{"compound": "monoclinic Zn3Mg3SSe5", "space_group": "Cm", "system": "(010) surface, thickness t = 12.3 Å", "method": "PBE", "calculated smallest direct gap [eV]": 2.125}
{"compound": "ilmenite-type SnCdO3", "system": "(0001) surface, thickness t = 20.0 Å", "method": "MACE-MPA-0 (machine-learned potential)", "surface energy [J/m²]": 0.63}
{"compound": "trigonal Al2InScN4", "space_group": "P3m1", "system": "(11-20) surface, thickness t = 5.0 Å", "method": "HSE06", "electron affinity [eV]": 3.08}
{"compound": "Ta4Nb2CN2", "space_group": "C2", "method": "PET-OMat-S (machine-learned potential)", "bulk modulus [GPa]": 258}
{"compound": "zinc-blende CdSe", "method": "r2SCAN", "lattice constant a [Å]": 6.138, "experiment": "a = 6.05 Å (cubic, 300 K)"}
{"compound": "Hf5ZrN6", "space_group": "C2/m", "system": "(100) surface, 6.8 Å film", "method": "r2SCAN", "surface energy [J/m²]": 1.66}
{"compound": "monoclinic SnMgO2", "space_group": "Cm", "system": "N_O (site 5 of 6), 1 out of 16", "method": "r2SCAN+D3(BJ)", "net spin moment of the cell [μB]": 1, "largest spin moment on one atom [μB]": 0.194}
{"compound": "Sc2YInAl2N6", "space_group": "P1", "system": "neutral In-on-Sc antisite (site 1 of 2), 36-atom cell, from the pure elements", "method": "PET-OMat-S (machine-learned potential)", "formation energy [eV]": 3.63}
{"compound": "orthorhombic GaAlLu2B8", "space_group": "Amm2", "method": "PBEsol", "remark": "doubtful", "density of states within about 0.4 eV of the Fermi level [states/eV per atom]": 0.123}
{"compound": "L12-ordered PtFe3", "system": "(111) surface, thickness t = 10.6 Å", "method": "PBE", "magnetic moment [μB per atom]": 2.12}
{"compound": "monoclinic ordered Al1.5Ga0.5O3", "space_group": "Cm", "system": "neutral v_Al (site 1 of 3), supercell of 30 atoms", "method": "r2SCAN", "mean outward shift of the defect site's first shell of neighbours [Å]": 0.224, "largest shift of a host atom [Å]": 0.384}
{"compound": "orthorhombic In2NAs", "space_group": "Pmn21", "system": "(100) surface, thickness t = 3.9 Å", "method": "r2SCAN", "ionization energy [eV]": 5.33}